DFT results

compound & space group & theory & max. atomic moment [Bohr magnetons] & magnetisation μ0M [T] & magnitude of the spin polarization at the Fermi level [%] & magnetic energy difference ΔE = E_other − EFM (lowest-energy other order) [meV per magnetic atom] \\
\hline
CrPd7C & I4mm & PBE & 2.82 & 0.35 & 29 & 31 \\